With r2SCAN+U, we obtain for triclinic Cs4Ni3O6 (P-1) an electron effective mass of 23.00 m0.
With r2SCAN+rVV10, we obtain for triclinic C10H6N4O5Zn (P-1) an electron effective mass of 14.00 m0.
With r2SCAN+U, we obtain for MnBO3 (C2/c) an electron effective mass of 0.98 m0.
Calculations on monoclinic Cl5FTl2U (Cm) with r2SCAN+rVV10 yield an electron effective mass of 18.00 m0.
With r2SCAN meta-GGA, we obtain for EuBiW2O9 (Pnma) an electron effective mass of 44.00 m0.
With r2SCAN+rVV10, we obtain for monoclinic Br4CuPd (C2/m) an electron effective mass of 6.60 m0.
With r2SCAN+U, we obtain for monoclinic LaMnO6RuSr (Pc) an electron effective mass of 2.70 m0.
With r2SCAN meta-GGA, we obtain for rhombohedral K2Mo3O12Ti (R-3m) an electron effective mass of 1.40 m0.
With r2SCAN meta-GGA, we obtain for La2ScRhO6 (P21/c) an electron effective mass of 1.20 m0.
With r2SCAN+U, we obtain for HoCrO4 (I41/a) an electron effective mass of 2.20 m0.
With r2SCAN+rVV10, we obtain for monoclinic CCaI2N2Yb (Cm) an electron effective mass of 0.82 m0.
Calculations on rhombohedral Ac2Br2Ge (R-3m) with r2SCAN+rVV10 yield an electron effective mass of 0.44 m0.
With r2SCAN+rVV10, we obtain for CsAt2 (I4/mmm) an electron effective mass of 0.51 m0.
Calculations on triclinic C26H22Br2N2O2 (P-1) with r2SCAN+rVV10 yield an electron effective mass of 5.90 m0.
Calculations on trigonal Br6CsPbY (P312) with r2SCAN+rVV10 yield an electron effective mass of 2.70 m0.
Calculations on triclinic GaH2O6Pu (P-1) with r2SCAN meta-GGA yield an electron effective mass of 9.10 m0.